DFT results

| Crystal | Symmetry | Functional | Remark | Bulk elastic modulus [GPa] |
|---|---|---|---|---|
| TaMoCo8Al2 | P3m1, #156 | DFT (r2SCAN) | doubtful | 182 |